Calculated properties

La<sub>2</sub>Pd<sub>6</sub>Si (P-3m1, No. 164) by DFT (r2SCAN) → nearest neighbours (Pd–Si) 2.44 Å, nearest neighbours (La–Pd) 2.96 Å
C<sub>13</sub>H<sub>10</sub>Ag<sub>3</sub>As<sub>2</sub>NO<sub>5</sub> (P-1, No. 2) by r²SCAN+rVV10 → nearest neighbours (Ag–O) 2.14 Å
Mg<sub>2</sub>Ir<sub>2</sub>In (Immm, No. 71) by DFT (r2SCAN) → nearest neighbours (Ir–Ir) 2.49 Å, nearest neighbours (Ir–In) 2.66 Å, nearest neighbours (Mg–Ir) 2.77 Å
Rb<sub>2</sub>PrHoO<sub>4</sub> (P2/m, No. 10) by DFT (r2SCAN) → nearest neighbours (Ho–O) 2.30 Å, nearest neighbours (Pr–O) 2.42 Å, nearest neighbours (Rb–O) 2.90 Å
Ca3CuZn (C2/m) by DFT (r2SCAN) → nearest neighbours (Cu–Cu) 2.41 Å, nearest neighbours (Zn–Zn) 2.52 Å, nearest neighbours (Ca–Cu) 2.98 Å
Rb<sub>3</sub>LiTl<sub>4</sub>Br<sub>8</sub> (C2/m, No. 12) by r²SCAN+rVV10 → nearest neighbours (Li–Br) 2.98 Å, nearest neighbours (Tl–Br) 3.27 Å, nearest neighbours (Rb–Br) 3.32 Å
Co2IrAl4 (R-3m) by DFT (r2SCAN) → nearest neighbours (Co–Al) 2.40 Å, nearest neighbours (Ir–Al) 2.55 Å
MnRh<sub>6</sub>In<sub>5</sub> (Cmmm, No. 65) by DFT (r2SCAN) → nearest neighbours (Rh–In) 2.71 Å, nearest neighbours (Mn–Rh) 2.74 Å
Na2SnGeCl6 (R3) by r²SCAN+rVV10 → nearest neighbours (Ge–Cl) 2.40 Å, nearest neighbours (Sn–Cl) 2.59 Å, nearest neighbours (Na–Cl) 2.70 Å
Ti2VZn2 (C2/m) by DFT (r2SCAN) → nearest neighbours (Zn–Zn) 2.57 Å, nearest neighbours (V–Zn) 2.60 Å, nearest neighbours (Ti–V) 2.64 Å
Mg<sub>2</sub>TiFeRh<sub>4</sub> (P4/mmm, No. 123) by DFT (r2SCAN) → nearest neighbours (Fe–Rh) 2.63 Å, nearest neighbours (Mg–Rh) 2.63 Å, nearest neighbours (Ti–Rh) 2.65 Å
silver(III) fluoride (Im-3, No. 204) by DFT (r2SCAN) → nearest neighbours (Ag–F) 2.04 Å
AgMn<sub>2</sub>Br<sub>6</sub> (P-31m, No. 162) by r²SCAN+U+rVV10 → nearest neighbours (Mn–Br) 2.64 Å, nearest neighbours (Ag–Br) 2.78 Å
CdIn<sub>2</sub>NpCl<sub>8</sub> (P2/m, No. 10) by r²SCAN+U → nearest neighbours (Cd–Cl) 2.44 Å, nearest neighbours (Np–Cl) 2.60 Å, nearest neighbours (In–Cl) 3.06 Å
ScNbRuRh (F-43m, No. 216) by DFT (r2SCAN) → nearest neighbours (Nb–Ru) 2.75 Å, nearest neighbours (Sc–Rh) 2.75 Å
NiRu<sub>4</sub>P<sub>3</sub> (P6<sub>3</sub>mc, No. 186) by DFT (r2SCAN) → nearest neighbours (Ni–P) 2.25 Å, nearest neighbours (Ru–P) 2.26 Å
Na<sub>2</sub>LiMnF<sub>6</sub> (P2<sub>1</sub>/c, No. 14) by r²SCAN+U → nearest neighbours (Mn–F) 1.86 Å, nearest neighbours (Li–F) 1.91 Å, nearest neighbours (Na–F) 2.27 Å
CaNi<sub>6</sub>P<sub>4</sub> (P-6m2, No. 187) by DFT (r2SCAN) → nearest neighbours (Ni–P) 2.24 Å, nearest neighbours (Ca–P) 2.79 Å
Sc<sub>5</sub>Ni<sub>2</sub>Pd (I4/mcm, No. 140) by DFT (r2SCAN) → nearest neighbours (Ni–Ni) 2.53 Å, nearest neighbours (Sc–Ni) 2.69 Å, nearest neighbours (Sc–Pd) 2.93 Å
SrCaIrO<sub>6</sub> (P-31c, No. 163) by DFT (r2SCAN) → nearest neighbours (Ir–O) 1.87 Å, nearest neighbours (Ca–O) 2.30 Å, nearest neighbours (Sr–O) 2.51 Å
diopside-type CaMgGe<sub>2</sub>O<sub>6</sub> by DFT (r2SCAN) → nearest neighbours (Ge–O) 1.71 Å, nearest neighbours (Mg–O) 2.06 Å, nearest neighbours (Ca–O) 2.36 Å
BaMoF<sub>7</sub> (P2<sub>1</sub>/c, No. 14) by r²SCAN+U → nearest neighbours (Mo–F) 1.85 Å, nearest neighbours (Ba–F) 2.44 Å
Ba<sub>3</sub>Ag<sub>2</sub>Zn<sub>2</sub> (Immm, No. 71) by DFT (r2SCAN) → nearest neighbours (Zn–Zn) 2.59 Å, nearest neighbours (Ag–Zn) 2.77 Å, nearest neighbours (Ba–Zn) 3.40 Å, nearest neighbours (Ba–Ag) 3.50 Å
BaGa<sub>2</sub>Al (Pnma, No. 62) by DFT (r2SCAN) → nearest neighbours (Ga–Ga) 2.49 Å, nearest neighbours (Ga–Al) 2.67 Å, nearest neighbours (Ba–Ga) 3.35 Å
MnCo<sub>3</sub>Al<sub>4</sub> (P4/mmm, No. 123) by DFT (r2SCAN) → nearest neighbours (Co–Al) 2.44 Å, nearest neighbours (Mn–Al) 2.60 Å
HfAgGa (P-6m2, No. 187) by DFT (r2SCAN) → nearest neighbours (Ag–Ga) 2.58 Å, nearest neighbours (Hf–Ag) 3.01 Å
CeCdTl (P6<sub>3</sub>/mmc, No. 194) by DFT (r2SCAN) → nearest neighbours (Cd–Tl) 2.90 Å, nearest neighbours (Ce–Cd) 3.45 Å
C16H12N2 (P21/c) by r²SCAN+rVV10 → nearest neighbours (C–H) 1.08 Å, nearest neighbours (C–N) 1.31 Å, nearest neighbours (C–C) 1.39 Å
K<sub>6</sub>ZnO<sub>4</sub> (P6<sub>3</sub>mc, No. 186) by DFT (r2SCAN) → nearest neighbours (Zn–O) 2.01 Å, nearest neighbours (K–O) 2.63 Å
C<sub>18</sub>H<sub>14</sub>ClF<sub>3</sub>O<sub>2</sub> (P2<sub>1</sub>, No. 4) by r²SCAN+rVV10 → nearest neighbours (C–H) 1.08 Å, nearest neighbours (C–O) 1.19 Å, nearest neighbours (C–F) 1.34 Å, nearest neighbours (C–C) 1.38 Å, nearest neighbours (C–Cl) 1.73 Å
Mo<sub>3</sub>S<sub>7</sub>Cl<sub>4</sub> (P2<sub>1</sub>/c, No. 14) by r²SCAN+rVV10 → nearest neighbours (S–S) 2.02 Å, nearest neighbours (Mo–S) 2.34 Å, nearest neighbours (Mo–Cl) 2.45 Å
Sc<sub>2</sub>O<sub>2</sub>Se (I4/mmm, No. 139) by DFT (r2SCAN) → nearest neighbours (Sc–O) 2.07 Å, nearest neighbours (Sc–Se) 3.13 Å